Calculated properties

V-Mo-Ru compound V3Mo2Ru [P4/mmm] | HSE06 hybrid DFT | calculated Eg: 0.0 eV
titanium selenide (Ti5Se4) [I4/m], Ir replacing Ti (12-fold site), substitution level 1/15 | r2SCAN meta-GGA | substitution energy: 0.8 eV
potassium copper vanadium sulfide (K2CuVS4) [Fddd] | HSE06 hybrid DFT (remark: doubtful: it includes the strain energy of another functional's geometry) | ΔEf: -1.1 eV/atom
lanthanum titanium antimonide (LaTiSb2) [P4/nmm], neutral Ti vacancy, supercell of 32 atoms | r2SCAN meta-GGA | mean outward displacement of first-shell atoms from the defect site: -0.005 angstrom | largest atomic shift in the host crystal: 0.113 angstrom
magnesium manganese indium selenide (MgMnIn4Se8) [R3m] | BLYP (remark: not the ground state) | near-Fermi-level density of states (DOS, window half-width ≈ 0.4 eV): 0.141 states/eV per atom | DOS spin polarization near EF: 69.12 % | largest local spin magnetic moment μ_spin: 4.198 μ_B
TiNbSb [I4mm] | PET-MAD-S 1.6 (machine-learned potential) | lowest optical-branch frequency at the BZ center (negative for an imaginary mode): 171.8 1/cm
ordered Sn0.25Si0.75 [Pmmn], (100) face, H-capped slab of thickness 10.1 Å | DFT (PBEsol) | calculated Eg: 1.0 eV
lead titanium niobium oxide (Pb2TiNbO6) [P4/mmm], Sb replacing Pb, substitution level 1/8 | DFT (PBEsol) | substitution energy: 1.8 eV
CaLaSe2 [P4/mmm], neutral La vacancy, 32-atom cell | r2SCAN+SOC | near-Fermi-level density of states (DOS, window half-width ≈ 0.4 eV): 0.290 states/eV per atom
LuPt2Si2 [P4/nmm] | r2SCAN meta-GGA | a-axis length: 4.102 angstrom | c-axis lattice parameter: 9.953 angstrom
Bi2In3SbTe9 [Cm] | r2SCAN+SOC | near-Fermi-level density of states (DOS, window half-width ≈ 0.4 eV): 0.208 states/eV per atom
In8N3Sb5 [Cm], neutral In vacancy (site 1 of 8), 48-atom cell | SOGGA | near-Fermi-level density of states (DOS, window half-width ≈ 0.4 eV): 0.284 states/eV per atom
rhodium niobium oxide (RhNbO4) [P2/c] | DFT-LDA (remark: doubtful: the gap is so narrow that the bands may be inverted) | CBM effective mass: 0.68 mₑ
gold silver antimonide (Au2Ag6Sb) [Immm], (010) face, 4.3 Å thick film | WC (remark: doubtful: it includes the strain energy of another functional's geometry) | specific surface energy: 1.3 J m⁻²
yttrium iridium silicide (YIrSi3) [I4mm], As replacing Si (5-fold site), substitution level 1/15 | HSE06 hybrid DFT | near-Fermi-level density of states (DOS, window half-width ≈ 0.4 eV): 0.237 states/eV per atom
potassium silver nickel bromide (K2AgNiBr6) [R-3], (10-10) face, 6.3 Å thick film | r2SCAN meta-GGA | ionization energy: 6.4 eV